Calculated properties

formula & space group & functional & remark & result \\
\hline
Nb2Rh2Pd & C2/m & r²SCAN & - & reflection dip wavelength λ$_{dip}$ 500 nm; reflectivity at the dip 59 % \\
Rb$_{3}$Gd(BO$_{3}$)$_{2}$ & P$\bar{3}$m1, trigonal & r²SCAN & - & ab-plane hole mass 1.7 mₑ \\
RbLa$_{2}$Ti$_{2}$TaO$_{10}$ & P4mm, tetragonal & r²SCAN & - & ab-plane hole mass 2.6 mₑ; hole effective mass along [001] 15 mₑ \\
Ti$_{2}$TaNb$_{5}$ & I4/mmm, tetragonal & r²SCAN & - & Ti spin moment magnitude (with SOC) 0.53 μB \\
HfTi$_{4}$Se$_{8}$ & R$\bar{3}$m, rhombohedral & HSE & - & calculated E$_{g}$ 0.00 eV \\
Al$_{2}$AmCmO$_{6}$ & Imm2, orthorhombic & r²SCAN & - & width of the fully spin-polarized energy window below the VBM 1.12 eV; absolute difference between majority- and minority-spin CBM energies 2.68 eV \\
Br$_6$GdTl$_3$ & P2$_1$/c, monoclinic & r2SCAN+rVV10 & - & 4p orbital population per Br atom (occupied states) 5.4; barycentre of the filled part of the Br 4p band referenced to the valence band edge E$_{v}$ -1.63 eV \\
ScZr$_{3}$Pd$_{12}$ & P4/mmm, tetragonal & r²SCAN & - & Im ε$_{inter}$ at ħω = 3 eV 18; Im ε$_{inter}$ at ħω = 5 eV 8.0 \\
Sc$_{8}$RuIr$_{2}$ & C2/m, monoclinic & r²SCAN & - & CIE L* 75; CIE 1976 a* coordinate 0.00; CIELAB b* 4; CIELAB chroma C* 4 \\
C5H5NO2 & P212121 & HSE & - & calculated min. direct gap 4.73 eV; calculated fundamental gap including spin–orbit effects 4.72 eV \\
KSr$_{3}$Cu$_{4}$Cl$_{12}$ & R32, rhombohedral & r2SCAN+U+rVV10 & - & potassium electric field gradient (V$_{zz}$) -0.10 ×10²¹ V/m²; K-site field-gradient asymmetry parameter 0.00; size of the K NMR quadrupolar coupling C$_{Q}$ 0.152 MHz; highest zero-field quadrupole resonance frequency of the K nuclei 0.076 MHz; strontium electric field gradient (V$_{zz}$) 2.05 ×10²¹ V/m²; Sr-site field-gradient asymmetry parameter 0.93 \\
Sr$_{3}$Cu$_{2}$FeO$_{9}$ & P$\bar{3}$m1, trigonal & r²SCAN & - & mean Bader basin volume V$_{Bader}$ of Sr 15.0 Å³; mean Bader basin volume V$_{Bader}$ of Cu 7.2 Å³; mean Bader basin volume V$_{Bader}$ of Fe 6.2 Å³; mean Bader basin volume V$_{Bader}$ of O 11.5 Å³ \\
C$_{14}$H$_{8}$Cd$_{3}$N$_{10}$S$_{6}$ & P$\bar{1}$, triclinic & r2SCAN+rVV10 & - & first-neighbor distance r(C–H) 1.08 Å; first-neighbor distance r(C–N) 1.17 Å; first-neighbor distance r(C–S) 1.63 Å; first-neighbor distance r(Cd–N) 2.24 Å \\
Fr2KNbTe4 & I-42m & r2SCAN+rVV10 & elastically unstable & elastic modulus c$_{11}$ 29.3 GPa; elastic modulus c$_{12}$ 5.4 GPa; elastic modulus c$_{13}$ 5.0 GPa; elastic modulus c$_{33}$ 28.7 GPa; elastic modulus c$_{44}$ -1.2 GPa; elastic modulus c$_{66}$ -0.9 GPa \\
cobalt(III) phosphate & Pca2$_{1}$, orthorhombic & r2SCAN+U & - & E$_{form}$ -1.89 eV per atom \\
Ce$_{6}$CO$_{5}$ & C2/m, monoclinic & HSE & - & largest sphere-integrated Ce moment magnitude 0.93 μB \\
C$_2$La$_2$Mn & C2/m, monoclinic & r²SCAN & - & average partial charge on lanthanum by Bader partitioning 1.44 e; average partial charge on manganese by Bader partitioning 0.45 e; average partial charge on carbon by Bader partitioning -1.67 e \\
Pd$_{3}$Cu$_{3}$In$_{2}$ & Pmmm, orthorhombic & r²SCAN & - & unscreened free-electron (Drude) plasma energy 5.70 eV; lowest unscreened intraband plasma energy over electric-field directions 4.70 eV; −ε$_{1}$/ε$_{2}$ at 633 nm 0.63; solar absorptivity of the opaque material 31 %; visible light transmittance of a 10 nm film 31 %; bandwidth of hyperbolic dispersion 0.00 eV \\
La$_{3}$RhPdPtSn$_{3}$ & P$\bar{6}$, hexagonal & r²SCAN & - & 5p orbital population per Sn atom (occupied states) 2.7; normalized first moment of the occupied Sn 5p projected density of states about E$_{F}$ -2.50 eV \\
scandium niobate & Pnc2, orthorhombic & r²SCAN & - & effective mass of electrons along the crystallographic c axis 1.7 mₑ; electron mass parallel to the b-axis 3.1 mₑ; conduction-band effective mass along a 4.3 mₑ \\
Tl2PdICl3 & Amm2 & r2SCAN+rVV10 & - & barycentre of the filled part of the I 5p band referenced to the valence band edge E$_{v}$ -1.79 eV; 3p orbital population per Cl atom (occupied states) 5.4; barycentre of the filled part of the Cl 3p band referenced to the valence band edge E$_{v}$ -3.07 eV \\
TaMn3Pt12 & P4/mmm & r²SCAN & - & E$_{form}$ -0.59 eV per atom \\
Ta$_{2}$PdSe$_{4}$S$_{2}$ & C2/m, monoclinic & r2SCAN+rVV10 & - & unscreened free-electron (Drude) plasma energy 1.92 eV; lowest unscreened intraband plasma energy over electric-field directions 0.38 eV; first (lowest) plasmon energy 20.78 eV; solar absorptivity of the opaque material 63 %; visible light transmittance of a 10 nm film 41 %; bandwidth of hyperbolic dispersion 0.00 eV \\
K2TcF6 & P-3m1 & HSE & - & calculated E$_{g}$ 4.42 eV \\
ScRh$_{8}$ & I4/mmm, tetragonal & r²SCAN & - & bandwidth of hyperbolic dispersion 0.00 eV; mean ε2 over 800–2500 nm (interband only, no Drude term) 89 \\
Tl$_{3}$Fe$_{2}$Se$_{4}$ & C2/m, monoclinic & r2SCAN+rVV10 & - & iron electric field gradient (V$_{zz}$) 5.00 ×10²¹ V/m²; Fe-site field-gradient asymmetry parameter 0.67 \\
SrSnGe & P6$_{3}$/mmc, hexagonal & r²SCAN & - & unscreened free-electron (Drude) plasma energy 1.65 eV; first (lowest) plasmon energy 12.85 eV; solar absorptivity of the opaque material 55 %; visible light transmittance of a 10 nm film 22 %; bandwidth of hyperbolic dispersion 0.00 eV; mean ε2 over 800–2500 nm (interband only, no Drude term) 9.2 \\
In$_{6}$GaBi$_{4}$ & P$\bar{6}$m2, hexagonal & r2SCAN+rVV10 & - & free-carrier plasma frequency 4.37 eV; Fermi velocity v$_{F}$ (rms) 6.98 ×10⁵ m/s; bulk resistivity × electron mean free path 20.1 ×10⁻¹⁶ Ω m²; minimum unscreened plasma frequency 3.71 eV; maximum plasma frequency 5.45 eV; best-axis ρλ 13.1 ×10⁻¹⁶ Ω m² \\
MoCoP & Pnma, orthorhombic & r²SCAN & - & Fermi-level density of states 0.36 per eV per atom \\
Ni$_{3}$Te$_{4}$ & R$\bar{3}$m, rhombohedral & r2SCAN+rVV10 & - & E$_{form}$ -0.19 eV per atom \\
Ca$_{2}$Pt$_{4}$Ge$_{3}$As & P$\bar{4}$m2, tetragonal & r²SCAN & - & 4s orbital population per As atom (occupied states) 1.7; normalized first moment of the occupied As 4s projected density of states about E$_{F}$ -11.78 eV; 4p orbital population per As atom (occupied states) 3.7; normalized first moment of the occupied As 4p projected density of states about E$_{F}$ -4.42 eV \\
SrRh$_{12}$B$_{6}$ & R$\bar{3}$m, rhombohedral & r²SCAN & metallic, and in good metals electrons carry most of the heat & B/G 2.58; longitudinal wave velocity 5.94 km/s; transverse sound velocity 3.00 km/s; mean acoustic wave velocity 3.37 km/s; Debye temp. 430 K; minimum phonon thermal conductivity 1.2 W m⁻¹ K⁻¹ \\